Calculated properties

[HSE] WTiSe₃Te (space group P3m1, No. 156) (remark: doubtful: it includes the strain energy of another functional's geometry): E_f = -0.7 eV/atom
[PET-OMAD-S (machine-learned potential)] BaSr₂Sb₂ (space group P3̄m1, No. 164): E_f = -1.0 eV/atom
[r2SCAN+SOC] GaGeAs (space group R3̄m, No. 166): E_f = -0.2 eV/atom
[GGA-PBEsol] BeAl₂SiN₄ (space group I4̄2m, No. 121): E_f = -1.4 eV/atom
[r²SCAN] MgCd₄SeTe₄ (space group Imm2, No. 44): E_f = -0.7 eV/atom
[HSE] GaAl3AsSb3 (space group P3m1): E_f = -0.3 eV/atom
[PET-OMat-S (machine-learned potential)] NbRhNi4 (space group F-43m): E_f = -0.2 eV/atom
[DFT-LDA] La₃Au₃SbP₂H₃ (space group R3, No. 146): E_f = -0.9 eV/atom
[r²SCAN] Pd₅ZnSe (space group P4/mmm, No. 123): E_f = -0.3 eV/atom
[PET-OMat-S+D3(BJ) (machine-learned potential)] Cu₂ZnCl₄ (space group P4̄2m, No. 111): E_f = -0.9 eV/atom
[revTPSS] ScInSnAl (space group Pmmm, No. 47) (remark: doubtful: it includes the strain energy of another functional's geometry): E_f = -0.4 eV/atom
[GGA-PBEsol] LaAuZn₂Ga (space group Imm2, No. 44): E_f = -0.5 eV/atom
[SCAN] Ba₂AuTlO₄ (space group P4/mmm, No. 123) (remark: doubtful: it includes the strain energy of another functional's geometry): E_f = -1.8 eV/atom
[OFR2] Zr₃Ag₂PdAl₃ (space group P6̄2m, No. 189): E_f = -0.5 eV/atom
[GGA-PBEsol] Nb₃In (space group Cmmm, No. 65): E_f = 0.0 eV/atom
[PET-OMat-S (machine-learned potential)] CaScZn₄ (space group Pmmm, No. 47): E_f = -0.3 eV/atom
[HSE] Ta₂WNbC₄ (space group Cmmm, No. 65) (remark: doubtful: it includes the strain energy of another functional's geometry): E_f = -0.5 eV/atom
[BEEF-vdW] Al₂SeSI₂ (space group P1̄, No. 2): E_f = -1.0 eV/atom
[GGA-PBEsol] Ta₃NbCo₂ (space group Fmm2, No. 42): E_f = -0.3 eV/atom
[r²SCAN] Cr₃Co₄Zn (space group R3̄m, No. 166): E_f = 0.2 eV/atom
[DFT-LDA] TiSi (space group Cmcm, No. 63): E_f = -0.9 eV/atom; vs measured: TiSi (Pnma): formation enthalpy = -39.2 kcal/mol (298 K)
[HSE] KLiTe (space group Pnma, No. 62): E_f = -1.2 eV/atom
[DFT-LDA] In₄AuAs₅ (space group Imm2, No. 44) (remark: doubtful: it includes the strain energy of another functional's geometry): E_f = -0.1 eV/atom
[MS-B86bl] MoIr (space group P4/mmm): E_f = -0.3 eV/atom
[r²SCAN] BaNiS₃ (space group P6₃/mmc, No. 194): E_f = -1.1 eV/atom
[r²SCAN] Li₂HgSnTe₄ (space group I4̄2m, No. 121): E_f = -0.6 eV/atom
[HSE] KTlS2 (space group P-6m2): E_f = -0.6 eV/atom
[r2SCAN+D3(BJ)] V₄AuC₂S (space group P6̄m2, No. 187): E_f = -0.7 eV/atom
[optB88-vdW] AlInS₂ (space group R3̄m, No. 166): E_f = -1.0 eV/atom
[PET-MAD-S 1.6 (machine-learned potential)] CdHgZnS₃ (space group P3m1, No. 156): E_f = -0.7 eV/atom
[RPA@r2SCAN] cubic MgZrF₆: E_f = -3.9 eV/atom
[r²SCAN] KAlGe (space group P6̄m2, No. 187): E_f = -0.2 eV/atom